First-principles data

| crystal | case | theory | remark | result |
|---|---|---|---|---|
| a Si vacancy with added H near the interface of pseudomorphic Si0.75Ge0.25 on Si(001) | 3.4 Å into the Si0.75Ge0.25 from interface 1 | r2SCAN meta-GGA | one site in one model; one charge is only metastable; the same calculation in HSE06 missed its lab check | thermodynamic charge transition level ε(+1/0) referenced to the Si0.75Ge0.25 valence band maximum -0.17 eV; thermodynamic charge transition level ε(-1/-2) referenced to the Si0.75Ge0.25 valence band maximum 0.93 eV |
| gas-phase dissociative ionization e⁻ + ScCl3(PMe3) → ScCl3 + PMe3⁺ + 2 e⁻ | - | B2GP-PLYP-D3(BJ)//ωB97X-D3(BJ) | not checked against measurements | thermochemical onset at 0 K 9.41 eV |